First-principles data

Formula, Space group, Method, Remark, Result, experimental value
C4F6, R-3m, r²SCAN+D3(BJ), -, density 1.975 g/cm³; mean distance to the nearest neighbour 1.312 Å, -
Bi2Te3, C2/m, r²SCAN+D3(BJ), -, density 7.461 g/cm³; mean distance to the nearest neighbour 3.096 Å; lattice constant a 7.574 Å; lattice constant b 4.374 Å; lattice constant c 10.76 Å; β of the conventional cell 90.01 °, "Bi2Te3 (tellurobismuthite, Bi2Te2S type, R-3m): density 7.862 g/cm³ (298 K, X-ray diffraction)"
Ba4Zn6TlGaSn8, I-42m, HSE03, -, calculated band gap 0.00 eV, -
ordered Zr0.5Ti0.5PdSi, I-4, WC, doubtful: it includes the strain energy of another functional's geometry, formation energy -0.26 eV/atom, -